DFT results

Formula, Space group, System, Method, Remark, Result
LaSm3O6, "Cm, #8", -, r²SCAN, -, atomic volume 15.5 A^3/atom
LaSeS, "P21/c, #14", La_i, a hydrogen-like model (on r2SCAN's band mass), a hydrogen-like estimate, donor transition level below the conduction band minimum 0.01 eV; depth ΔE of the deepest defect level from the closer of Ec and Ev 0.01 eV
Mg4TeO7, "F-43m, #216", -, HSE06, or more, minimum same-k energy spacing from the lowest conduction band to the next near the conduction band minimum in HSE06 3 eV
SrMg8Hg16Cd7S32, "I-42m, #121", -, HSEsol, -, calculated Eg 1.70 eV